gas-phase reaction SbCl2I → SbCl2 + I | CCSD(T)//PBE0-D3(BJ) | bond dissociation enthalpy (BDE) at 298 K: 205.8 kJ/mol
the gas-phase reaction Pt(PMe3)2 → Pt(PMe3) + PMe3 | ωB97M(2)//PBE0-D3(BJ) (remark: not checked against measurements) | bond dissociation enthalpy (BDE) at 298 K: 224.5 kJ/mol
the gas-phase reaction As(OSiMe3)3 → As(OSiMe3)2 + OSiMe3 | CCSD(T)//PBE0-D3(BJ) (remark: not checked against measurements) | bond dissociation enthalpy (BDE) at 298 K: 405.6 kJ/mol
gas-phase reaction SbEt2 → SbEt + Et | PBE0-D3(BJ) | bond dissociation enthalpy (BDE) at 298 K: 205.0 kJ/mol | entropy of reaction at 298 K and 1 bar: 184 J/(mol K)
gas-phase reaction SnCl2(NHMe2) → SnCl2 + HNMe2 | PBE0-D3(BJ) (remark: not checked against measurements) | bond dissociation enthalpy (BDE) at 298 K: 111.8 kJ/mol | entropy of reaction at 298 K and 1 bar: 164 J/(mol K)
gas-phase reaction WO → W + O | ωB97M(2)//PBE0-D3(BJ) (remark: not checked against measurements; spin-orbit coupling is treated only roughly; a ground state's spin is unsure) | bond dissociation enthalpy (BDE) at 298 K: 725.5 kJ/mol
gas-phase reaction Ir(thd)(C2H4)2 → Ir(C2H4)2 + thd, thd: 2,2,6,6-tetramethyl-3,5-heptanedionato | ωB97M(2)//PBE0-D3(BJ) (remark: not checked against measurements) | bond dissociation enthalpy (BDE) at 298 K: 407.2 kJ/mol
gas-phase reaction Hf(NMe2)3(OSiH3) → Hf(NMe2)3 + OSiH3 | CCSD(T)//PBE0-D3(BJ) (remark: not checked against measurements) | bond dissociation enthalpy (BDE) at 298 K: 600.0 kJ/mol